Crystal & Space group & Functional & Remark & E_mix (ref. TlNO2 and InNO2, both P3121) [meV atom⁻¹] \\
\hline
TlIn2N3O6 & C2 & DFT-r2SCAN & doubtful: the cell and its end members may not have kept one structure & -1.005 \\